Simulation summary

monoclinic Rb2AuCuSe2 (rubidium gold copper selenide) in No. 12 by SG4 → calculated VBM–CBM gap 1.34 eV
orthorhombic Y4BiSb3 (yttrium bismuth antimonide) in No. 65, 4 GPa by LAK → calculated VBM–CBM gap 0.00 eV
orthorhombic HgMgCd4Se4Te2 in No. 25, 3 GPa by r2SCAN0+SOC → calculated VBM–CBM gap 1.99 eV
Rb3BiAs6Se12 in P-3 by r2SCANh → calculated VBM–CBM gap 2.32 eV
Mg2ZnBN3 in P63/mmc, -2.25% biaxial strain in the (0001) plane, other dimensions held by LDA → calculated VBM–CBM gap 1.13 eV
tetragonal Ca-Ag-Pb compound CaAg6Pb2 in No. 123 by HSEsol+SOC → calculated VBM–CBM gap 0.00 eV
Sr2Cu2CdO2Se2 in I4/mmm, on the lattice of Sr2Cu2ZnO2Se2 by HSE (remark: doubtful) → calculated VBM–CBM gap 0.75 eV
AcCd2BiO6 in R3 by r²SCAN → calculated VBM–CBM gap 1.21 eV